DFT results

We ran ωB97M-V//PBE0-D3(BJ) on the gas-phase reaction Si2H6 + NH3 → SiH3(NH2) + SiH4 (remark: not checked against measurements; the barrier from the reactants' complex may be much higher) and found that its enthalpy of activation at 298 K (one step, relative to separated reactants) is 156.2 kJ mol⁻¹, its one-step Gibbs free energy barrier at 298 K and 1 bar relative to the separated reactants is 194 kJ mol⁻¹, its one-step Gibbs free energy barrier at 500 K and 1 bar relative to the separated reactants is 220 kJ mol⁻¹ and its one-step Gibbs free energy barrier at 700 K and 1 bar relative to the separated reactants is 247 kJ mol⁻¹. When the gas-phase reaction HCl + Si(OCH3)(OSiH3)3 → CH3OH + SiCl(OSiH3)3 (second reactant: a molecular model of a methoxy group; surface modeled: silica) is calculated with PW6B95-D3(BJ)//ωB97X-D3(BJ) (remark: not checked against measurements), the ΔH‡ (298 K, singlet path, vs. separated reactants) is 62.2 kJ mol⁻¹. When the gas-phase reaction InMe2(nPr) → InHMe2 + propene is calculated with PBE0-D3(BJ) (remark: not checked against measurements), the single-step barrier height in enthalpy at 298 K is 137.4 kJ mol⁻¹ and the ΔS^‡ for one step at 298 K, 1 bar is -20 J/(mol K). When the gas-phase reaction SiMe2(OMe)2 + H2O → SiMe2(OH)(OMe) + MeOH is calculated with ωB97M-V//PBE0-D3(BJ) (remark: not checked against measurements; the barrier from the reactants' complex may be much higher), the enthalpy of activation at 298 K (one step, relative to separated reactants) is 102.6 kJ mol⁻¹, the one-step Gibbs free energy barrier at 298 K and 1 bar relative to the separated reactants is 152 kJ mol⁻¹, the one-step Gibbs free energy barrier at 500 K and 1 bar relative to the separated reactants is 186 kJ mol⁻¹ and the one-step Gibbs free energy barrier at 700 K and 1 bar relative to the separated reactants is 218 kJ mol⁻¹. We ran ωB97M-V//ωB97X-D3(BJ) on the gas-phase proton-transfer reaction Ni(CH₂CHCH₂)₂ + HCl → Ni(CH₂CHCH₂)Cl + CH₃CHCH₂ (remark: this method missed its lab check on activation energies) and found that its ΔH‡ (298 K, singlet path, vs. separated reactants) is 40.7 kJ mol⁻¹. We ran r2SCAN-D4//ωB97X-D3(BJ) on the gas-phase reaction Ru(C2H5)Cp(CO)2 + cyclo[OSiH2OSiH2OSiH2] → Ru(OSiH2OSiH2OSiH2CH2CH3)Cp(CO)2 (second reactant: a molecular model of a siloxane ring of three Si; surface modeled: silica) (remark: not checked against measurements; part of the path wasn't followed, so the barrier may be higher) and found that its ΔH‡ (298 K, singlet path, vs. separated reactants) is 242.6 kJ mol⁻¹. When the gas-phase reaction Ga(iBu)3 → GaH(iBu)2 + Me2C=CH2 is calculated with ωB97M-V//PBE0-D3(BJ) (remark: this method missed its lab check), the single-step barrier height in enthalpy at 298 K is 128.1 kJ mol⁻¹, the Gibbs free energy of activation at 298 K and 1 bar (one step) is 131 kJ mol⁻¹, the Gibbs free energy of activation at 500 K and 1 bar (one step) is 131 kJ mol⁻¹ and the Gibbs free energy of activation at 700 K and 1 bar (one step) is 130 kJ mol⁻¹. We ran CCSD(T)//PBE0-D3(BJ) on the gas-phase reaction RuCl3 + H2 → RuHCl2 + HCl (remark: not checked against measurements; the program warned about an electronic state; oxidative addition wasn't searched) and found that its enthalpy of activation at 298 K (one step, relative to separated reactants) is 28.8 kJ mol⁻¹. When the gas-phase reaction ZrCl3(O2CH) → ZrHCl3 + CO2 is calculated with r2SCAN-D4//PBE0-D3(BJ) (remark: not checked against measurements; the saddle lies below the separated products), the single-step barrier height in enthalpy at 298 K is 163.6 kJ mol⁻¹. We ran r2SCAN-D4//PBE0-D3(BJ) on the gas-phase reaction GaH2(OtBu) → GaH + tBuOH (remark: not checked against measurements) and found that its single-step barrier height in enthalpy at 298 K is 213.1 kJ mol⁻¹. We ran ωB97M(2)//PBE0-D3(BJ) on the gas-phase reaction Lu(OiPr)3 → LuH(OiPr)2 + Me2CO (remark: not checked against measurements; the saddle lies below the separated products) and found that its single-step barrier height in enthalpy at 298 K is 103.7 kJ mol⁻¹. When the gas-phase reaction Si2H6 → SiH4 + SiH2 is calculated with CCSD(T)//ωB97M-V (remark: the same calculation in ωB97M-V missed its lab check on main-group barriers; the saddle lies below the separated products), the activation enthalpy of an individual reaction step at 298 K is 181.6 kJ mol⁻¹. When the gas-phase abstraction Al(CH3CH(CH3)O)(CH3)2 + OH → Al(CH3CH(CH2)O)(CH3)2 + H2O is calculated with PW6B95-D3(BJ)//ωB97X-D3(BJ) (remark: the same calculation in ωB97M-V missed its lab check on activation energies; the saddle lies below the separated products), the activation enthalpy ΔH‡ at 298 K for the doublet pathway from isolated reactants is -95.9 kJ mol⁻¹. We ran PBE0-D3(BJ) on the gas-phase reaction SiMe2Cl2 + HF → SiMeFCl2 + CH4 (remark: not checked against measurements; the barrier from the reactants' complex may be much higher) and found that its enthalpy of activation at 298 K (one step, relative to separated reactants) is 146.2 kJ mol⁻¹ and its entropic term ΔS‡ of the one-step barrier at 298 K and 1 bar, measured from separated reactants is -141 J/(mol K). When the gas-phase ligand exchange TiBr4 + SiH2Cl2 → TiBr3Cl + SiH2BrCl is calculated with ωB97M-V//ωB97X-D3(BJ) (remark: not checked against measurements), the ΔH‡ (298 K, singlet path, vs. separated reactants) is 104.1 kJ mol⁻¹. We ran CCSD(T)//PBE0-D3(BJ) on the gas-phase reaction TiCl3(NHMe) → TiHCl3 + HN=CH2 (remark: not checked against measurements; the saddle lies below the separated products) and found that its single-step barrier height in enthalpy at 298 K is 207.4 kJ mol⁻¹.